First-principles data

Crystal  Space group  System  Theory  Remark  Result
monoclinic Ge3AsP2  C2/m  temperature: 300  HSE06+D3  -  lattice thermal cond. κ_latt ∥ c (T = 300 K, HSE06, Boltzmann eq.) 11.45 W/m·K
ScInS3  R3c  -  DFT (r2SCAN)  -  r2SCAN-calculated ε_inf 7.68
tetragonal AlNaS2  I-42d  -  DFT (r2SCAN)  -  mass per unit volume 2.10 g/cm3; decomposition energy ΔEd (compound minus competing phases) -56 meV/atom; cohesive energy per atom 4.07 eV per atom
tetragonal Al2MnCr3  P4mm  -  r2SCAN, with independent particles  -  film extinction coefficient at 248 nm 2.41; film refractive index at 248 nm 1.88
tetragonal ZnPdZr6  I4/mmm  -  DFT (r2SCAN)  -  cell volume per atom 20.9 Å3/atom
orthorhombic Cu3Er2CsSe5  Cmcm  -  DFT (r2SCAN)  -  mass per unit volume 6.80 g/cm3; decomposition energy ΔEd (compound minus competing phases) 6 meV/atom
tetragonal CdPd3Zr2 (103) surface  P4/mmm  -  DFT (r2SCAN)  -  E_vac − EF 3.93 eV
tetragonal Zr2Fe2Ca3SiO12 (100) surface  I41/acd  -  DFT (r2SCAN)  may be polar  γ_surf 1.44 J/m^2
In5As3Se3  Pmm2  -  evGW0  -  calculated band gap 1.10 eV
tetragonal Ru5Nb3B2  P4/mbm  -  DFT (r2SCAN)  -  electrical resistivity of a square nanowire 8 nm wide at 300 K (r2SCAN, with any SOC correction) 73.6 uOhm cm; τ_Drude(300 K) 6.51 fs; phonon-limited resistivity at 77 K from the Ziman formula (r2SCAN, including any spin-orbit correction) 18.62 uOhm cm; intraband plasma energy at the r2SCAN level 2.72 eV; relative increase in electron-phonon resistivity with temperature at 300 K in r²SCAN (spin-orbit correction included, if any) 0.354 % per K; ρ_max/ρ_min over directions (r2SCAN, SOC-corrected where applicable) 2.24
hexagonal Y5Si3C (0001) surface  P63/mcm  -  DFT (r2SCAN)  -  γ_surf 1.07 J/m^2
tetragonal Pd9Nb2Zr (116) surface  I4/mmm  -  DFT (r2SCAN)  -  E_vac − EF 4.72 eV
tetragonal SrTe3O8  P42/m  -  DFT (r2SCAN)  -  mass per unit volume 6.21 g/cm3; decomposition energy ΔEd (compound minus competing phases) -26 meV/atom; cohesive energy per atom 4.15 eV per atom
tetragonal ZnPrCa2 (114) surface  I4/mmm  -  r2SCAN+rVV10  perhaps lowered by a distortion  γ_surf 0.84 J/m^2
orthorhombic sodium bismuthate  Pnma  -  hybrid DFT (HSE06)  -  calculated Eg (direct) 1.48 eV
tetragonal Ni2CaGe2  I4/mmm  -  DFT (r2SCAN)  -  electrical resistivity of a square nanowire 8 nm wide at 300 K (r2SCAN, with any SOC correction) 26.6 uOhm cm; electron Drude lifetime τD at T = 300 K from r2SCAN, with spin–orbit correction if any 9.4 fs; phonon-limited resistivity at 77 K from the Ziman formula (r2SCAN, including any spin-orbit correction) 3.26 uOhm cm; Drude plasma energy at the r2SCAN level, with any correction for the spin-orbit interaction 5.34 eV; relative increase in electron-phonon resistivity with temperature at 300 K in r²SCAN (spin-orbit correction included, if any) 0.356 % per K; ρ_max/ρ_min over directions (r2SCAN, SOC-corrected where applicable) 1.15
PbZrO4  I41/a  -  r2SCAN+rVV10  -  B0 178 GPa
CuZn2AlTe4  I-42m  -  HSE06+D3  -  calculated Eg (direct) 2.41 eV; mass per unit volume 5.64 g/cm3; decomposition energy ΔEd (compound minus competing phases) 1 meV/atom
tetragonal CrNa4O5 (130) surface  I4  without spin polarization  DFT (r2SCAN)  -  ionization energy 3.69 eV
rhombohedral ZrBa4O6  R-3c  -  DFT (r2SCAN)  -  formation energy -3.10 eV per atom
monoclinic Cu2SiSe3  Cc  temperature: 300, mass of: Cu, mass: 6.9  Boltzmann equation in r2SCAN+rVV10, with Cu's mass set to 6.9  -  directionally averaged κL at 300 K from the r2SCAN phonon BTE with one element's mass altered 11.01 W/m·K; largest eigenvalue of κ_lat (r2SCAN, phonon BTE, T = 300 K, one element's mass altered) 11.51 W/m·K; r2SCAN BTE phonon thermal conductivity κph in the direction of poorest heat conduction at 300 K, with one element assigned a different mass 10.70 W/m·K; ratio of maximum to minimum directional lattice thermal conductivity at 300 K from the Boltzmann transport equation with r2SCAN and an altered atomic mass for one element 1.08; r2SCAN BTE isotope-pure κph at T = 300 K, averaged over directions, with one element assigned a different mass 11.45 W/m·K; mean relative phonon linewidth at 300 K (BTE, r2SCAN, one element's mass changed) 1.86 %
orthorhombic SnNi2Er6 (101) surface  Immm  without spin polarization  DFT (r2SCAN)  -  γ_surf 1.16 J/m^2
monoclinic Al2Ga2GeO8  C2/m  -  DFT (r2SCAN)  -  elastic shear modulus 98 GPa; E-modulus 249 GPa
trigonal NiMgTe2  P-3m1  -  DFT (r2SCAN)  -  B0 60 GPa
triclinic barium pyrovanadate  P-1  -  DFT (r2SCAN)  -  electronic dielectric constant 3.41; lowest zone-centre optical mode frequency 38 cm⁻¹; highest optical phonon frequency for q → 0 including the nonanalytic term 954 cm⁻¹
rhombohedral Th3P2N2  R-3m  -  rev-vdW-DF2  -  mass per unit volume 8.74 g/cm3; decomposition energy ΔEd (compound minus competing phases) -69 meV/atom
Zr2CoCuSn2  I-42d  -  DFT (r2SCAN)  -  magnetic moment per atom 0.00 μB/atom
tetragonal Sr8P5I  I-4  -  phonons at Γ and the response to a field (r2SCAN+rVV10)  -  static dielectric constant εs (AMSET input) 17.2; polar phonon effective energy ħω_eff 29 meV
Sm2Ge2O7  C2/m  (110) surface  DFT (r2SCAN)  -  γ_surf 0.97 J/m^2
orthorhombic W3Ti  Immm  -  DFT (r2SCAN)  -  mass per unit volume 15.74 g/cm3; decomposition energy ΔEd (compound minus competing phases) 23 meV/atom; cohesive energy per atom 7.21 eV per atom; D(EF) 0.74 per eV per atom
tetragonal ZnSc4 (103) surface  I4/mmm  -  DFT (PBEsol)  -  γ_surf 1.38 J/m^2
monoclinic Al7Au4Sc3  C2/m  -  DFT (r2SCAN)  -  elastic shear modulus 54 GPa; E-modulus 141 GPa